Computed values

[MACE-MPA-0+D3(BJ) (machine-learned potential)] beta-MgCl2 in P-3m1, S substituting for Cl, under +1% of biaxial strain in the (0001) plane, 1 in 36: substitution energy = 2.5 eV
[DFT-PBEsol] LuF3 in P-3m1, (10-10) surface, 13.4 Å film: E_vac − E_CBM = 2.2 eV
[DFT-PBEsol] ordered Ge0.75Si0.25 in R-3m, V_{Si}×, calculated in a cell of 32 atoms: mean outward relaxation of the nearest neighbours around the defect = -0.542 Å, maximum host-atom displacement Δr_max = 2.023 Å
[DFT (LDA)] Nb3Sb in P42/mmc, vanadium-for-Nb substitution (site 1 of 2), -2.4% (001) epitaxial strain, dopant fraction 1/24: substitution energy = 0.2 eV
[DFT (r2SCAN)] ordered PbSe0.625S0.375, free-standing 2D crystal: E_vac − E_CBM = 2.8 eV
[revPBE] NbTaO5 in Pmc21: volume = 13 Å^3/atom
[DFT-PBEsol] MoP in P-6m2, (11-20) surface, 4.9 Å film: vacuum work function = 4.8 eV
[DFT-PBE] ordered PbSe0.25S0.75 in Pm-3m: theoretical density = 7.460 g cm⁻³, mean nearest-neighbour distance = 3.034 Å, a-axis length = 6.068 Å, mean bond length at the S site for 6-fold coordination = 3.034 Å, mean bond length at the Se site for 6-fold coordination = 3.034 Å
[MACE-MPA-0+D3(BJ) (machine-learned potential)] CdZnO2 in Pmc21: volume = 14 Å^3/atom
[DFT-PBEsol] CoF2 in P42/mnm, Cu substituting for Co, under -1.6% of biaxial strain in the (001) plane, 1 in 8: a-axis length = 4.542 Å, c lattice constant = 3.243 Å, average distance from the impurity site to the 6 nearest atoms = 2.076 Å, volumetric strain based on volume per atom = 0.176 %
[HSE03] (110)-oriented BiCdS2Br surface in C2/m, thickness t = 7.8 Å: E_vac − E_CBM = 4.1 eV
[DFT (r2SCAN)] LiI in Fm-3m: calculated direct band gap = 5.114 eV; vs experiment: band gap 6.1 eV (rock salt, mostly low-temperature values)
[SevenNet-0 (machine-learned potential)] Cu3Au-type Pt3V, B_{i}×, Pt-rich limit, 32-atom supercell: energy of formation = 0.5 eV
[PBE+D4] (100)-oriented ordered GaP0.6As0.4 surface in I-4m2, thickness t = 7.9 Å: valence band maximum below the vacuum level = 5.2 eV
[rVV10] W2MoSi6 in Fmmm, (001) surface, 20.4 Å film (remark: doubtful: it includes the strain energy of another functional's geometry): surface energy per unit area = 2.4 J m⁻²
[hybrid DFT (HSE06)] Sn2Ge3SeTe4 in Cm, (010) surface, 8.5 Å film (remark: doubtful: the k-mesh, or the interpolation on it, may be too coarse): calculated band gap = 1.0 eV